Calculated properties

Q: What does PBEsol give for BaGa5 in No. 191?
A: The electron-phonon resistivity at 300 K is 38.4 μΩ-cm.

Q: What does EAM (force field) give for Zr4CoPd in No. 97?
A: The mean atomic volume is 19.8 Å³/atom.

Task: estimate the r²SCAN result for MgCd2S2Se in Imm2.
Answer: bulk modulus B 57 GPa

Task: estimate the LDA result for MgCN2 (magnesium carbodiimide) in No. 166 (+1% biaxial strain in the (11-20) plane).
Answer: calculated E_gap 3.59 eV

Q: What does r2SCAN+SOC give for NdFeSi3 in No. 42?
A: The DOS within ~0.4 eV of E_F is 0.551 states/eV per atom, the maximum spin magnetic moment on a single atom is 2.688 μ_B and the highest atom-resolved orbital moment m_L in absolute value is 0.492 μ_B.

Task: estimate the HISS result for Sr2Au3Pb in R-3m.
Answer: mean atomic volume 25.2 Å³/atom

Task: estimate the DD-RSH-CAM result for Ca2AuO2Br in R-3m.
Answer: calculated smallest valence-to-conduction band gap at the same k-point 5.050 eV

Task: estimate the PET-OMAD-S (machine-learned potential) result for MgGa2PbN4 in No. 121 (on the lattice of MgGa2SnN4) (remark: without LO-TO splitting).
Answer: highest phonon wavenumber at q = 0 (without LO–TO splitting) 629 cm^-1

Q: What does HSE06 give for K2ScInO4 in No. 10?
A: The calculated smallest valence-to-conduction band gap at the same k-point is 4.768 eV.

Task: estimate the PET-OMat-S (machine-learned potential) result for h-magnesia in No. 194.
Answer: direction-averaged lattice contribution to the thermal conductivity at 300 K 68.81 W m⁻¹ K⁻¹, basal-plane (⊥ c) lattice thermal conductivity at T = 300 K 49.43 W m⁻¹ K⁻¹, c-axis lattice thermal conductivity at 300 K 107.6 W m⁻¹ K⁻¹ and isotopically pure lattice thermal conductivity κ_pure at 300 K, averaged over x, y and z 73.93 W m⁻¹ K⁻¹
Experimentally, MgO (Fm-3m) has a thermal conductivity of 42 W/(m K) (ceramic, 293 K, commercial material) and a thermal conductivity of 34.3 W/(m K) (298 K). Experimentally, MgO (cubic, Fm-3m) has a thermal conductivity of 37.7 W/(m K) (311 K).

Task: estimate the WC result for AlCoMoNi in No. 47.
Answer: DOS within ~0.2 eV of E_F 1.180 states/eV per atom, average v_F 2.431 10⁵ m/s, spin polarization P close to the Fermi level 16.28 % and maximum spin magnetic moment on a single atom 0.752 μ_B

Q: What does rev-vdW-DF2 give for AuSbAs in No. 156 (remark: without LO-TO splitting)?
A: The highest phonon wavenumber at q = 0 (without LO–TO splitting) is 131 cm^-1.

Q: What does HISS give for Sr6Bi3IBr2 in No. 12?
A: The v_L (polycrystal) is 2.763 km/s, the transverse sound velocity v_t of the polycrystalline aggregate is 1.558 km/s and the Debye temperature derived from elastic moduli is 151.8 K.

Task: estimate the PBEsol result for Ni2GeSi in No. 31.
Answer: bulk modulus B 169 GPa

Q: What does PBEsol give for GaAl5P3As3 in No. 25 (remark: without LO-TO splitting)?
A: The highest phonon wavenumber at q = 0 (without LO–TO splitting) is 434 cm^-1.

Task: estimate the r²SCAN result for Hf2NbC3 in P-3m1.
Answer: a-axis lattice constant 3.240 Å, lattice constant c 7.943 Å, ρ_calc 11.17 g/cm³, mean NN distance 2.283 Å, minimum distance from Nb to its nearest neighbors 2.264 Å and d_max from Nb to its first coordination shell 2.264 Å

Q: What does PBEsol give for Cd6S2Te3Se in Cm?
A: The mean atomic volume is 29.8 Å³/atom.

Task: estimate the PBEsol result for Y3GaAl2N6 in No. 156.
Answer: E_form -1.16 eV atom⁻¹

Q: What does PBEsol give for In4Ni4BiSb3 in No. 215?
A: The lowest optical phonon frequency at Γ (imaginary shown as negative) is 57.63 cm^-1.

Task: estimate the rev-vdW-DF2 result for TeSeO6 in No. 148 (+2.4% uniaxial strain along [0001], other dimensions held).
Answer: calculated E_gap 0.50 eV

Task: estimate the PBEsol result for K2PI5 in No. 107.
Answer: CBM effective mass 0.46 mₑ

Task: estimate the HISS result for Sc3Pb in P63/mmc.
Answer: mean atomic volume 23.6 Å³/atom

Task: estimate the PBEsol result for BaTiN2 in No. 122 (at 10 GPa).
Answer: mean atomic volume 15.2 Å³/atom

Task: estimate the PBEsol result for Na3Ca3AsSb2 in No. 189.
Answer: highest zone-center phonon frequency of the computed cell 230.1 cm^-1

Task: estimate the PBEsol+D3(BJ) result for CuInSn in No. 166.
Answer: calculated E_gap 0.00 eV

Q: What does TM give for CdGa2Te4 (cadmium gallium telluride) in No. 166?
A: The DOS within ~0.2 eV of E_F is 0.145 states/eV per atom.

Q: What does LDA give for La2Br4ICl in Amm2 (remark: doubtful: it relaxed to a cell whose proportions differ from the given one's by over 8%)?
A: The mean atomic volume is 29.2 Å³/atom.

Q: What does BEEF-vdW give for Ca2ZnO3 in Immm?
A: The calculated smallest valence-to-conduction band gap at the same k-point is 1.693 eV.

Q: What does LDA (VWN) give for InSb in P4/nmm (on the lattice of InBi) (remark: doubtful)?
A: The DOS within ~0.2 eV of E_F is 0.323 states/eV per atom and the average v_F is 4.506 10⁵ m/s.

Q: What does MACE-MPA-0 (machine-learned potential) give for Hg2Cu3 in No. 12 (remark: without LO-TO splitting)?
A: The highest phonon wavenumber at q = 0 (without LO–TO splitting) is 175 cm^-1.

Task: estimate the PBEsol result for BeInAlSe2S2 in No. 5.
Answer: mean atomic volume 22.0 Å³/atom

Q: What does HSE06 give for ScIr2Ga in No. 225 (+2% biaxial strain in the (110) plane)?
A: The mean atomic volume is 15.3 Å³/atom.